Formula; System; Functional; Remark; Result
the reaction Mo((CH3)3CN)2(C2H5)Cl* → Mo((CH3)3CN)2Cl* + C2H5* on Mo(110); -; RPBE//rev-vdW-DF2; "this method puts whole depositions too far uphill; a bond is so stretched that an adsorbate may be little more than its pieces"; ΔrE for separately adsorbed species -0.30 eV
elementary step cyclo[CCH(O)CH2CH2CCHCH2CH]* → cyclo[CCH(O)CH2CH2CCHCHCH]* + H* on the Rh(211) surface; -; RPBE//rev-vdW-DF2; not checked against measurements; ΔrE for separately adsorbed species -0.57 eV
*CH2CH → *CH2C + *H on the Ni/Si-terminated NiSi(111) facet; -; rev-vdW-DF2; not checked against measurements; ΔrE for separately adsorbed species 0.42 eV
Co(0001) precovered with one monolayer of H in threefold fcc hollows; "reaction SiMe3(NMe2) → C5H14NSi* + H* (by C-H scission; SiMe3(NMe2) = (dimethylamino)trimethylsilane), A = 0.84 nm² per cell"; optB88-vdW//r2SCAN+rVV10; "not checked against measurements; its electronic state is in doubt"; ΔE, separated reactants → adsorbed products, annealed surface 0.89 eV
α-cristobalite SiO2(101) with 4.9 Si-H per nm²; reaction MoOCl4 → MoOCl4* (with its Mo=O added across a bond of the surface's Si, which opens), 1.63 nm² cell; r2SCAN+rVV10; not checked against measurements; energy of the adsorbed products relative to the separated reactants 0.47 eV
the reaction CH3CC* → CH2CC* + H* on Si-terminated PtSi(011) (axes b < a < c); -; r2SCAN+rVV10//rev-vdW-DF2; not checked against measurements; ΔrE for separately adsorbed species -0.50 eV
splitting of Al(CH3)3Cl* into co-products Al(CH3)2Cl* and CH3* on the (0001) face of ruthenium; -; rev-vdW-DF2; "this method puts whole depositions too far uphill; a bond is so stretched that an adsorbate may be little more than its pieces"; ΔrE for separately adsorbed species 0.12 eV
amorphous HfO2 with 6.7 OH/nm²; "reaction MoCl5 → MoCl4* + Cl* at a full inhibitor layer of butylphosphonic acid (bound by BuPO3H2 + OH* → PC4H10O3* + H2O; 3.3 per nm²), A = 1.19 nm² per cell"; HSE06-D3(BJ)//r2SCAN+rVV10; "not checked against measurements; one patch of a glass that a learned potential made"; energy of the adsorbed products relative to the separated reactants -0.54 eV
TiN(111) terminated by a full O overlayer where the next N plane would sit, with one H per three O; reaction O-H* + RuCp2 → O-Ru(C5H5)* + CpH (RuCp2 = bis(cyclopentadienyl)ruthenium), A = 0.93 nm² per cell; r2SCAN+rVV10; not checked against measurements; "energy of the adsorbed products relative to the separated reactants 1.01 eV; ΔE_rxn (separated reactants → separated products) 1.06 eV; desorption energy of the gaseous by-product 0.05 eV"
reaction Ir(hfac)(CO)2* → Ir(hfac)(CO)* + CO* on Ir(211); hfac: hexafluoroacetylacetonate; optB88-vdW//rev-vdW-DF2; this method puts whole depositions too far uphill; ΔrE for separately adsorbed species -0.74 eV
a-Si3N4 with an areal density of 4.3 per nm² for NH2 and 4.3 per nm² for NH; "reaction N-H* + HfCp(NMe2)3 → N-Hf(C5H5)(NMe2)2* + HNMe2 (HfCp(NMe2)3 = (cyclopentadienyl)tris(dimethylamido)hafnium) at a full inhibitor layer of CF3COOH (bound by CF3COOH + NH2* → C2O2F3* + NH3; 3.4 per nm²), A = 1.16 nm² per cell"; HSE06-D3(BJ)//r2SCAN+rVV10; "not checked against measurements; its edge-sharing tetrahedra may be unusually reactive; one patch of a glass that a learned potential made; the slab has a lower form"; ΔE_rxn (separated reactants → separated products) 0.84 eV
SiCl3OCH(CH3)2* → CH3CH(CH3)O* + SiCl3* on TiSi2(021) (C49, Si-term., a < c < b); -; rev-vdW-DF2; not checked against measurements; ΔrE for separately adsorbed species -0.96 eV
bare (111) face of copper; "reaction Hf(OiPr)4 → C12H27HfO4* + H* (by C-H scission; Hf(OiPr)4 = tetraisopropoxohafnium), A = 1.48 nm² per cell"; optB88-vdW//r2SCAN+rVV10; not checked against measurements; energy of the adsorbed products relative to the separated reactants -0.97 eV
the reaction CH3C* → CH3* + C* on Al-terminated θ-CuAl2(001); -; rev-vdW-DF2; not checked against measurements; ΔrE for separately adsorbed species 0.62 eV
dissociation step *Al(CH2CHCH2)(C2H5)2 → *Al(C2H5)2 + *CH2CHCH2 on the (110) facet of CoAl terminated by both Al and Co; -; RPBE//rev-vdW-DF2; "this method puts whole depositions too far uphill; a bond is so stretched that an adsorbate may be little more than its pieces"; ΔrE for separately adsorbed species -0.13 eV
AlCl(a) → Al(a) + Cl(a) dissociation step on the W(110) facet; -; RPBE//rev-vdW-DF2; this method puts whole depositions too far uphill; ΔrE for separately adsorbed species 0.25 eV
amorphous Al2O3 with 7.2 OH/nm²; "reaction O-[C4H12NSi]* + AlMe3 → O-AlMe2* + [C4H12NSi]Me (AlMe3 = trimethylaluminium) at a full inhibitor layer of bis(dimethylamino)dimethylsilane (bound by SiMe2(NMe2)2 + H* → SiC4H12N* + C2H7N; 1.8 per nm²), less one molecule per cell,, A = 1.11 nm² per cell"; optB88-vdW//r2SCAN+rVV10; "not checked against measurements; one patch of a glass that a learned potential made; other bonds change too; the slab has a lower form"; "energy of the adsorbed products relative to the separated reactants -1.81 eV; ΔE_rxn (separated reactants → separated products) -0.65 eV"